Simulation summary

We ran HISS on Co₄Ni₃Pd₃ [P3m1, trigonal] (uniaxially strained by +1% along [112̄0]) and found that its DOS within ~0.2 eV of EF is 0.285 states/eV per atom, its spin polarization near the Fermi level is -29.06 % and its largest local spin magnetic moment μ_spin is 2.439 Bohr magnetons.

When Ca₂InIr₄Si₃ [P4̄m2, tetragonal] is calculated with vdW-DF3-opt2, the DOS within ~0.2 eV of EF is 0.405 states/eV per atom.

When RhSi₅U [P4/mmm, tetragonal] is calculated with DFT-LDA, the DOS within ~0.2 eV of EF is 0.852 states/eV per atom.

We ran GGA-PBEsol on Al₂N₂NbW₃ [P3m1, trigonal] and found that its DOS within ~0.2 eV of EF is 0.687 states/eV per atom.